Calculated properties

Compound; Symmetry; Case; Functional; Remark; DOS near E_F (about ±0.2 eV) [states/eV per atom]
Y₄AuCu₂Zn; R3̄m; (101̄0) slab, 7.1 Å film; HSE06; -; 0.676
Y5PdTe4; I4/m; (100) surface, 9.5 Å film; HSE06; doubtful; 0.556